compound; symmetry; system; method; remark; result
Ba4RhO6; I4/mmm; (001) surface; r2SCAN; -; specific surface energy 0.45 J/m2
hexagonal Ba1 Be3 O4; No. 190; -; HSE06; -; "calculated smallest valence-to-conduction band separation at the same k-point 6.00 eV; calculated band gap including spin-orbit coupling 5.89 eV; ρ 4.42 g/cc; decomposition energy (negative if stable) 9 meV per atom"
trigonal Hg1 S2 Zr1; No. 164; -; HSE06; -; calculated energy band gap 0.05 eV
tetragonal As1 N1 Th1 Zn1; No. 129; -; r2SCAN; -; "ρ 8.47 g/cc; decomposition energy (negative if stable) -157 meV per atom; cohesive energy of the solid 5.07 eV atom⁻¹"
orthorhombic Cd2 Mg1 Se3; No. 44; -; r2SCAN; -; "high-frequency dielectric constant ε∞ 5.54; minimum optical phonon frequency at q = 0 44 cm⁻¹; maximum phonon frequency ω_max 305 cm⁻¹"
rhombohedral Au2 Sr3(10-10) surface; No. 148; -; r2SCAN; -; E_vac − EF 2.68 eV
tetragonal Ga2 Ge1 N4 Zn1; No. 121; temperature: 600, bands: hse06, doping: 19; Boltzmann transport at a constant relaxation time (r2SCAN's bands fitted to HSE06's, with spin-orbit coupling); -; "thermoelectric power from the band structure alone for 10¹⁹ electrons/cm³ at 600 K -193 uV/K; electron conductivity effective mass at 600 K and a carrier concentration of 10¹⁹ cm⁻³ 0.23 m_0; n-type complexity factor Nv*K* at 600 K and n = 10¹⁹ cm⁻³ 0.9; power factor S²σ at optimal electron doping at 600 K for a relaxation time of 10 fs 5.1 μW/(cm K²); peak thermoelectric power factor (PF) for electrons along the most favorable axis at 600 K with a constant relaxation time of 10 fs 5.2 μW/(cm K²); peak σS² along the most favorable axis relative to σS² along the least favorable axis at equal n-type doping (600 K) 1.0"
Y2SeO6; P212121; -; r2SCAN; -; B0 148 GPa
orthorhombic Bi3 Ca3 Rh2; No. 63; gap: HSE06; PBEsol, with independent particles; -; "absorber thickness for OD = 3 at λ = 193 nm 50 nm; Re(ñ) of the film at 193 nm 1.42; film extinction coefficient at 193 nm 2.18"
tetragonal As2 Ni4 Sc1; No. 136; -; r2SCAN; -; formation energy per atom -0.61 eV atom⁻¹
Mn3AlC; Pm-3m; j: 0.55, double counting: fixed, bands: r2scan, kelvin: 600; r2SCAN+DMFT at 600 K with J = 0.55 eV and a fixed double counting; -; "relative resistivity variation (assumed scattering rate 1/τ → 0.1/τ) 30 %; electronic thermal conductivity κe in the paramagnetic state at 600 K from DMFT 10.0 W m-1 K-1"
MgMnTe2; P-4m2; -; r2SCAN+rVV10; -; "maximum on-site magnetic moment 4.36 μB; μ0M 0.00 T; E(lowest non-FM order) − E(FM) -59 meV per magnetic atom"
chalcopyrite MgSnAs2; -; -; Boltzmann equation in r2SCAN+rVV10; -; "wave-like tunneling fraction of the lattice thermal conductivity at 300 K from the Boltzmann transport equation with r2SCAN 0.93 %; κ_lat anisotropy (most conductive over least conductive direction) at T = 300 K in r2SCAN with a dispersion correction 1.04; lowest directional κL at 300 K (r2SCAN+vdW) 12.9 W m-1 K-1; mode-averaged phonon linewidth normalized by frequency at 300 K in r2SCAN with van der Waals corrections 0.8 %; average lattice thermal conductivity at 300 K from the Boltzmann transport equation with r2SCAN 13.07 W m-1 K-1"
monoclinic Cu4 Mn1 Te4; No. 12; -; r2SCAN; -; volume per atom 22.4 Å^3/atom
MgZr8; Cmcm; -; r2SCAN; -; volume per atom 23.2 Å^3/atom
cubic In1 Li2 Pd1; No. 216; -; r2SCAN+rVV10; -; formation energy per atom -0.50 eV atom⁻¹
tetragonal Be2 Cu1 Ga1 Te4(101) surface; No. 121; -; r2SCAN; -; specific surface energy 0.51 J/m2
Y2SnSe; I41/amd; temperature: 300, mass of: Se, mass: 32.0; Boltzmann equation in r2SCAN, with Se's mass set to 32; "without scattering by electrons; metallic, and in good metals electrons carry most of the heat; the lattice part leaves out scattering by electrons, so may be too high"; "r2SCAN lattice thermal conductivity κ_lat in the b direction at 300 K from the Boltzmann transport equation with one element's mass altered 12.64 W m-1 K-1; lattice thermal conductivity along the c axis at 300 K (BTE, r2SCAN, one element's mass modified) 7.96 W m-1 K-1"
La4Bi3Te; I4/mmm; -; phonons alone in r2SCAN, at 300 K; -; electron MFP at 300 K from r²SCAN 12.1 nm
hexagonal C3 Hf4 Pd1; No. 194; temperature: 500; r2SCAN; -; "4-phonon to total scattering rate ratio for heat-carrying modes (phonon BTE, r2SCAN, 500 K) 8.9 %; Λ at κ_cum/κL = 0.5 (r2SCAN phonon BTE, 500 K) 11.6 nm"
tetragonal Be1 Ge1 Te4 Tl2; No. 121; -; HSE06; -; minimum vertical separation between the two lowest conduction bands near the CBM (HSE06, up to 5 eV) 0.58 eV
monoclinic La1 N3 O3 Sr1 Ta2; No. 8; -; HSE06; -; calculated energy band gap 2.25 eV
cubic Ag2 Al1 Li1; No. 225; -; r2SCAN; -; formation energy per atom -0.22 eV atom⁻¹
anti-CdCl2-type Y2C; -; -; r2SCAN+D4; -; "rigidity modulus 33 GPa; Young modulus 86 GPa"